Computed values

## ferroelectric orthorhombic hafnia, La substituting for Hf neighboring an O vacancy (La(Hf)–V(O))
PBE0 results
metastable E(-2/-1) - E_VBM: 5.83 eV
metastable E(-3/-2) - E_VBM: 5.77 eV